Simulation summary

Calculations on the reaction Hf* + F* + HI(g) → HfI* + HF(g) at a top Hf atom (originally bonded to 6 F) on glassy HfF₄ (1.39 nm² surface cell) with r²SCAN+rVV10 (remark: not checked against measurements; one site of one small amorphous model) yield an energy of reaction for ligand uptake of 0.30 eV.
Calculations on the reaction Zn* + F* + CH3COOH(g) → Zn(CH3COO)* + HF(g) at a top Zn atom (originally bonded to 4 F and 1 O) on fluorine-passivated wurtzite ZnO(101̄0) with 11.9 fluorine atoms per nm² (1.34 nm² surface cell) with RPBE//r²SCAN+rVV10 (remark: not checked against measurements; the surface is metastable, as it has a lower form) yield an energy of reaction for ligand uptake of 0.42 eV.
Calculations on the reaction Al(acnac)2* + Hacnac(g) → Al(acnac)3* + H* (on O) (acnac = 4-iminopent-2-en-2-olate) at a top Al atom (originally bonded to 3 O) on unmodified α-Al₂O₃(0001) surface (1.37 nm² surface cell) with rev-vdW-DF2//r²SCAN+rVV10 (remark: not checked against measurements; a state may be metastable; crowded by its periodic images) yield an energy of reaction for ligand uptake of -1.69 eV.
With ωB97M-V//r²SCAN+rVV10, we obtain for the reaction Hf(hfac)2* + F* + Hhfac(g) → Hf(hfac)3* + HF(g) at a top Hf atom (originally bonded to 5 F and 1 O) on amorphous HfO₂ surface with an F coverage of 6.7 nm⁻² (1.19 nm² surface cell) (remark: not checked against measurements; a state may be metastable; crowded by its periodic images; one patch of a glass that a learned potential made; the surface is metastable, as it has a lower form) an energy of reaction for ligand uptake of -0.03 eV.
Calculations on the reaction Y* + F* + CH3OH(g) → Y(OCH3)* + HF(g) at a top Y atom (originally bonded to 8 F) on YF3(010) (1.66 nm² cell) with HSE06-D3(BJ)//r²SCAN+rVV10 (remark: not checked against measurements) yield an energy of reaction for ligand uptake of 0.47 eV.
With ωB97M-V//r²SCAN+rVV10, we obtain for the reaction HfCl3* + F* + SiCl4(g) → HfCl4* + SiFCl3(g) at the added Hf atom (originally bonded to 6 F) on HfF₄(100) + 1 HfF₄ unit (1.52 nm² surface cell) (remark: not checked against measurements; a state may be metastable) an energy of reaction for ligand uptake of -0.16 eV.
Calculations on the reaction Sn(acac)* + Hacac(g) → Sn(acac)2* + H* (on O) at a top Sn atom (originally bonded to 5 O) on bare (110) surface of rutile SnO₂ (1.29 nm² surface cell) with rev-vdW-DF2//r²SCAN+rVV10 (remark: not checked against measurements; a state may be metastable; sensitive to the slab's thickness) yield an energy of reaction for ligand uptake of -0.15 eV.
Calculations on the reaction GaCl2* + F* + HCl(g) → GaCl3* + HF(g) at a top Ga atom (originally bonded to 5 F) on GaF₃(011̄2) slab at its fivefold-coordinated site (2.01 nm² surface cell) with HSE06-D3(BJ)//r²SCAN+rVV10 (remark: not checked against measurements; a state may be metastable) yield an energy of reaction for ligand uptake of 0.48 eV.
With rev-vdW-DF2//r²SCAN+rVV10, we obtain for the reaction Hf(hfac)* + Hhfac(g) → Hf(hfac)2* + H* (on O) at a top Hf atom (originally bonded to 6 O) on clean monoclinic HfO₂(1̄11) surface (1.31 nm² surface cell) (remark: not checked against measurements; a state may be metastable) an energy of reaction for ligand uptake of -1.97 eV.
With HSE06-D3(BJ)//r²SCAN+rVV10, we obtain for the reaction Al* + CO(g) → Al(CO)* at a top Al atom (originally bonded to 5 F) on α-AlF₃(011̄2) at its fivefold-coordinated site (1.92 nm² surface cell) (remark: not checked against measurements) an energy of reaction for ligand uptake of -0.90 eV.
With r²SCAN+rVV10, we obtain for the reaction Zr* + TMEDA(g) → Zr(TMEDA)* (TMEDA = tetramethylethylenediamine) at a top Zr atom (originally bonded to 6 F) on ZrF₄(100) in the β phase (1.54 nm² surface cell) (remark: not checked against measurements) an energy of reaction for ligand uptake of -2.15 eV.
Calculations on the reaction Ni* + Cl* + Hacac(g) → Ni(acac)* + HCl(g) at the added Ni atom (originally bonded to 4 Cl) on NiCl₂(101̄4) + 1 NiCl₂ unit (1.44 nm² surface cell) with RPBE//r²SCAN+rVV10 (remark: not checked against measurements; its electronic state is in doubt) yield an energy of reaction for ligand uptake of -0.07 eV.
Calculations on the reaction InCl3* + THF(g) → InCl3(THF)* at a top In atom (originally bonded to 5 O) on clean In₂O₃(111) surface of the bixbyite phase (1.78 nm² surface cell) with r²SCAN+rVV10 (remark: not checked against measurements; a state may be metastable; the last uptake includes an O atom's return to its site) yield an energy of reaction for ligand uptake of -0.70 eV.
Calculations on the reaction ScBr2* + F* + SiBr4(g) → ScBr3* + SiFBr3(g) at a top Sc atom (originally bonded to 5 F) on ScF₃(100) slab at its fivefold-coordinated site (1.62 nm² surface cell) with rev-vdW-DF2//r²SCAN+rVV10 (remark: not checked against measurements; a state may be metastable) yield an energy of reaction for ligand uptake of 0.24 eV.
With ωB97M-V//r²SCAN+rVV10, we obtain for the reaction ZnI* + F* + SiI4(g) → ZnI2* + SiFI3(g) at a top Zn atom (originally bonded to 5 F) on ZnF₂ (110) (1.65 nm² surface cell) (remark: not checked against measurements; a state may be metastable) an energy of reaction for ligand uptake of -0.77 eV.
Calculations on the reaction La* + pyridine(g) → La(py)* (py = pyridine) at a top La atom (originally bonded to 9 F) on LaF3(0001) (1.33 nm² cell) with rev-vdW-DF2//r²SCAN+rVV10 (remark: not checked against measurements) yield an energy of reaction for ligand uptake of -0.84 eV.